Computed values

[PET-OMat-S (machine-learned potential)] AuSnZr₆ (No. 200): longitudinal sound velocity v_l (polycrystalline) = 4.756 km/s, transverse acoustic velocity v_T in polycrystalline form = 2.687 km/s, Debye temperature from elastic constants = 319.4 K
[DFT-PBEsol] AlCuSSe (No. 8): longitudinal sound velocity v_l (polycrystalline) = 5.031 km/s, transverse acoustic velocity v_T in polycrystalline form = 2.353 km/s, Debye temperature from elastic constants = 291.5 K
[PET-OMAD-S (machine-learned potential)] AuInSn (No. 216): longitudinal sound velocity v_l (polycrystalline) = 2.783 km/s, transverse acoustic velocity v_T in polycrystalline form = 0.850 km/s, Debye temperature from elastic constants = 100.0 K
[N12] CdHgSeTe₃Zn₂ (No. 8): longitudinal sound velocity v_l (polycrystalline) = 3.332 km/s, transverse acoustic velocity v_T in polycrystalline form = 1.737 km/s, Debye temperature from elastic constants = 186.3 K